Simulation summary

According to DFT-r2SCAN, an In atom (bonded to 6 O at 2.10 to 2.34 Å) in amorphous multicomponent oxide with In, Ga and Zn cations in a mole ratio of 3:1:1 (defect-free, quenched sample 6) (remark: such values missed their lab check, which had only other elements; a learned potential made the glass) has an indium-115 quadrupolar coupling C_Q of 175 MHz and an electric field gradient asymmetry parameter of 0.82. At the HSE06 on r²SCAN geometries level, an In atom (bonded to 5 O at 2.09 to 2.25 Å) in amorphous In-Ga-Zn oxide (In:Ga:Zn = 2:1:3) (defect-free, quenched sample 6) (remark: such values missed their lab check, which had only other elements; a learned potential made the glass) shows an indium-115 quadrupolar coupling C_Q of 128 MHz. According to DFT-r2SCAN, an In atom (bonded to 5 O; to 6 O without the defect; 3.43 Å from the defect) at interstitial H (charge -1; as H on metal; nearest metals Zn at 1.7 Å, In at 1.8 Å, Ga at 2.8 Å, Ga at 2.9 Å and Ga at 3.4 Å) in amorphous multicomponent oxide with In, Ga and Zn cations in a mole ratio of 1:4:1 (remark: such values missed their lab check, which had only other elements; a learned potential made the glass; usually not the lowest form at this charge) has an indium-115 quadrupolar coupling C_Q of -346 MHz and an electric field gradient asymmetry parameter of 0.71. At the LAK on r²SCAN geometries level, an In atom (bonded to 4 O; 3.66 Å from the defect) at an O vacancy with one H 2.5 Å away (charge -1; as H on metal; the missing O was bonded to 1 In and 3 Zn; the metals nearest to the vacant site are In at 1.6 Å, Zn at 1.8 Å, Zn at 1.8 Å, Zn at 2.1 Å and In at 3.4 Å) in amorphous In-Zn oxide (In:Zn = 1:2) (remark: such values missed their lab check, which had only other elements; a learned potential made the glass; it may ionize in a larger cell; metals trap two of the electrons, and in HSE06 such forms are almost never as stable as charge +1) shows an indium-115 quadrupolar coupling C_Q of -257 MHz. According to DFT-r2SCAN, an In atom (bonded to 5 O; to 6 O without the defect; 3.21 Å from the defect) at interstitial H (charge +1; as a hydroxyl; nearest metals Zn at 2.4 Å, Zn at 2.4 Å, Zn at 2.5 Å, In at 2.7 Å and Zn at 2.8 Å) in amorphous multicomponent oxide with In, Ga and Zn cations in a mole ratio of 1:1:2 (remark: such values missed their lab check, which had only other elements; a learned potential made the glass; includes a lasting rearrangement of the glass) has an indium-115 quadrupolar coupling C_Q of 132 MHz and an electric field gradient asymmetry parameter of 0.13. At the LAK on r²SCAN geometries level, an In atom (neighbours O at 2.16, 2.20, 2.21, 2.22 and 2.49 Å; H at 1.81 Å; nearest metal Ga at 3.02 Å; 1.81 Å from the defect) at an O vacancy with one H 2.1 Å away (charge -1; as H on metal; the missing O was bonded to 1 In and 2 Ga; the metals nearest to the vacant site are Ga at 1.6 Å, Ga at 1.6 Å, In at 2.3 Å, Ga at 3.5 Å and Ga at 3.8 Å) in amorphous In-Ga-Zn oxide (In:Ga:Zn = 2:3:1) (remark: such values missed their lab check, which had only other elements; a learned potential made the glass; metals trap two of the electrons, and in HSE06 such forms are almost never as stable as charge +1) shows an indium-115 quadrupolar coupling C_Q of -302 MHz and an electric field gradient asymmetry parameter of 0.28. According to DFT-r2SCAN, an In atom (bonded to 5 O at 2.11 to 2.31 Å) in In-Ga-O in the amorphous phase (In:Ga at. ratio 1:2) (defect-free, quenched sample 6) (remark: such values missed their lab check, which had only other elements; a learned potential made the glass) has an indium-115 quadrupolar coupling C_Q of 336 MHz and an electric field gradient asymmetry parameter of 0.73. According to HSE06 on r²SCAN geometries, an In atom (bonded to 6 O at 2.14 to 2.28 Å) (the higher in coupling of 2 such) in In-Zn-O in the amorphous phase (In:Zn at. ratio 2:1) (defect-free, quenched sample 6) (remark: such values missed their lab check, which had only other elements; a learned potential made the glass) has an indium-115 quadrupolar coupling C_Q of 199 MHz. At the HSE06 on r²SCAN geometries level, an In atom (bonded to 5 O; 3.84 Å from the defect) at interstitial H (charge -1; as H on metal; nearest metals In at 1.7 Å, In at 2.2 Å, In at 2.6 Å, In at 2.8 Å and In at 2.9 Å) in a-In2O3 (remark: such values missed their lab check, which had only other elements; a learned potential made the glass; usually not the lowest form at this charge) shows an indium-115 quadrupolar coupling C_Q of 274 MHz. According to DFT-r2SCAN, an In atom (bonded to 5 O at 2.11 to 2.23 Å) in amorphous multicomponent oxide with In, Ga and Zn cations in a mole ratio of 10:1:1 (defect-free, quenched sample 7) (remark: such values missed their lab check, which had only other elements; a learned potential made the glass) has an indium-115 quadrupolar coupling C_Q of 324 MHz and an electric field gradient asymmetry parameter of 0.36. At the DFT-r2SCAN level, an In atom (bonded to 6 O and 1 H; to 6 O without the defect; 1.93 Å from the defect) at interstitial H (charge -1; as H on metal; nearest metals In at 1.8 Å, In at 1.9 Å, In at 2.9 Å, In at 3.2 Å and In at 3.3 Å) in amorphous In-Ga oxide (In:Ga = 3:1) (remark: such values missed their lab check, which had only other elements; a learned potential made the glass; usually not the lowest form at this charge) shows an indium-115 quadrupolar coupling C_Q of 63 MHz and an electric field gradient asymmetry parameter of 0.25. According to DFT-r2SCAN, an In atom (bonded to 5 O; to 6 O without the defect; 2.57 Å from the defect) at an O vacancy holding two H (charge +2; as one H on metal and a hydroxyl; the missing O was bonded to 2 In and 2 Ga; nearest metals Ga at 1.8 Å, Ga at 1.9 Å, In at 2.7 Å, In at 3.2 Å and Ga at 3.5 Å) in In-Ga-O in the amorphous phase (In:Ga at. ratio 2:1) (remark: such values missed their lab check, which had only other elements; a learned potential made the glass; includes a lasting rearrangement of the glass) has an indium-115 quadrupolar coupling C_Q of 315 MHz and an electric field gradient asymmetry parameter of 0.64. At the LAK on r²SCAN geometries level, an In atom (bonded to 6 O; 3.95 Å from the defect) at an O vacancy holding one H (charge +1; as H on metal; the missing O was bonded to 1 In, 1 Ga and 1 Zn; nearest metals Ga at 1.8 Å, Zn at 1.9 Å, In at 2.3 Å, Ga at 3.2 Å and Ga at 3.5 Å) in amorphous In-Ga-Zn oxide (In:Ga:Zn = 3:2:1) (remark: such values missed their lab check, which had only other elements; a learned potential made the glass) shows an indium-115 quadrupolar coupling C_Q of -159 MHz. According to LAK on r²SCAN geometries, an In atom (bonded to 5 O; 2.51 Å from the defect) at an O vacancy with one H 4.2 Å away (charge +1; as H on metal; the missing O was bonded to 3 In and 1 Zn; the metals nearest to the vacant site are In at 2.0 Å, In at 2.3 Å, In at 2.5 Å, Zn at 2.6 Å and Zn at 2.6 Å) in In-Zn-O in the amorphous phase (In:Zn at. ratio 1:1) (remark: such values missed their lab check, which had only other elements; a learned potential made the glass) has an indium-115 quadrupolar coupling C_Q of 197 MHz. According to LAK on r²SCAN geometries, an In atom (bonded to 6 O; 2.68 Å from the defect) at interstitial H (charge +1; as a hydroxyl; nearest metals In at 2.5 Å, In at 2.6 Å, In at 2.7 Å, Ga at 2.7 Å and Zn at 3.0 Å) in amorphous In-Ga-Zn oxide (In:Ga:Zn = 5:1:6) (remark: such values missed their lab check, which had only other elements; a learned potential made the glass; the sign means little, as η is near 1) has an indium-115 quadrupolar coupling C_Q of -136 MHz. At the HSE06 on r²SCAN geometries level, an In atom (bonded to 6 O; 2.73 Å from the defect) at interstitial H (charge +1; as a hydroxyl; nearest metals In at 2.5 Å, Ga at 2.5 Å, In at 2.6 Å, In at 2.7 Å and Zn at 2.8 Å) in amorphous In-Ga-Zn oxide (In:Ga:Zn = 3:1:2) (remark: such values missed their lab check, which had only other elements; a learned potential made the glass) shows an indium-115 quadrupolar coupling C_Q of 182 MHz. At the LAK on r²SCAN geometries level, an In atom (neighbours O at 2.13, 2.16, 2.17 and 2.28 Å; H at 1.75 Å; nearest metal Ga at 3.16 Å; 1.75 Å from the defect) at two interstitial H from a split H2 (charge 0; as one H on metal and a hydroxyl; the metals nearest to either H are In at 1.7 Å, Zn at 2.5 Å, Ga at 2.6 Å, In at 2.6 Å and Ga at 3.0 Å) in amorphous multicomponent oxide with In, Ga and Zn cations in a mole ratio of 2:1:1 (remark: such values missed their lab check, which had only other elements; a learned potential made the glass; the structure isn't a minimum in HSE06) shows an indium-115 quadrupolar coupling C_Q of -317 MHz and an electric field gradient asymmetry parameter of 0.69. According to HSE06 on r²SCAN geometries, an In atom (with a share of the trapped electrons; neighbours O at 2.10, 2.16, 2.21 and 2.27 Å; nearest metal Ga at 2.73 Å; 1.8 Å from the defect) at an O vacancy (charge 0; the missing O was bonded to 2 In and 1 Ga; nearest metals Ga at 1.6 Å, In at 1.8 Å, In at 2.5 Å, In at 3.3 Å and In at 3.5 Å) in amorphous multicomponent oxide with In, Ga and Zn cations in a mole ratio of 4:1:1 (remark: such values missed their lab check, which had only other elements; a learned potential made the glass) has an indium-115 quadrupolar coupling C_Q of 169 MHz and an electric field gradient asymmetry parameter of 0.76. According to HSE06 on r²SCAN geometries, an In atom (bonded to 6 O; 2.90 Å from the defect) at interstitial H (charge +1; as a hydroxyl; nearest metals In at 2.7 Å, Zn at 2.7 Å, In at 2.8 Å, In at 2.9 Å and In at 3.2 Å) in amorphous In-Zn oxide (In:Zn = 5:1) (remark: such values missed their lab check, which had only other elements; a learned potential made the glass; includes a lasting rearrangement of the glass) has an indium-115 quadrupolar coupling C_Q of -262 MHz. At the DFT-r2SCAN level, an In atom (bonded to 5 O; 2.71 Å from the defect) at interstitial H (charge -1; as a hydroxyl; nearest metals Ga at 2.5 Å, In at 2.5 Å, In at 2.7 Å, In at 2.7 Å and In at 2.8 Å) in In-Ga-O in the amorphous phase (In:Ga at. ratio 1:1) (remark: such values missed their lab check, which had only other elements; a learned potential made the glass; it may ionize in a larger cell; metals trap two of the electrons, and in HSE06 such forms are almost never as stable as charge +1; includes a lasting rearrangement of the glass) shows an indium-115 quadrupolar coupling C_Q of 178 MHz and an electric field gradient asymmetry parameter of 0.24. At the DFT-r2SCAN level, an In atom (bonded to 5 O at 2.09 to 2.25 Å) in In-Zn-O in the amorphous phase (In:Zn at. ratio 1:5) (defect-free, quenched sample 3) (remark: such values missed their lab check, which had only other elements; a learned potential made the glass; the sign means little, as η is near 1) shows an indium-115 quadrupolar coupling C_Q of 246 MHz and an electric field gradient asymmetry parameter of 0.97. According to LAK on r²SCAN geometries, an In atom (neighbours O at 2.13, 2.16, 2.18 and 2.19 Å; H at 1.78 Å; nearest metal Zn at 3.13 Å; 1.78 Å from the defect) at interstitial H (charge -1; as H on metal; nearest metals In at 1.8 Å, Zn at 2.5 Å, Ga at 2.9 Å, In at 3.1 Å and Ga at 3.1 Å) in amorphous InGaZnO4 (cooled at 3 K/ps) (remark: such values missed their lab check, which had only other elements; a learned potential made the glass; usually not the lowest form at this charge; includes a lasting rearrangement of the glass; the sign means little, as η is near 1) has an indium-115 quadrupolar coupling C_Q of 386 MHz and an electric field gradient asymmetry parameter of 0.94. According to HSE06 on r²SCAN geometries, an In atom (bonded to 6 O; to 5 O without the defect; 3.66 Å from the defect) at an O vacancy (charge +2; the missing O was bonded to 3 Ga; nearest metals Ga at 1.8 Å, Ga at 1.9 Å, Ga at 3.3 Å, Ga at 3.5 Å and Ga at 3.6 Å) in amorphous In-Ga oxide (In:Ga = 1:5) (remark: such values missed their lab check, which had only other elements; a learned potential made the glass; includes a lasting rearrangement of the glass) has an indium-115 quadrupolar coupling C_Q of 169 MHz. According to DFT-r2SCAN, an In atom (bonded to 5 O; 3.25 Å from the defect) at interstitial H (charge +1; as a hydroxyl; nearest metals Ga at 2.5 Å, Zn at 2.6 Å, In at 3.0 Å, Zn at 3.0 Å and Zn at 3.1 Å) in amorphous multicomponent oxide with In, Ga and Zn cations in a mole ratio of 1:3:6 (remark: such values missed their lab check, which had only other elements; a learned potential made the glass) has an indium-115 quadrupolar coupling C_Q of 149 MHz and an electric field gradient asymmetry parameter of 0.63.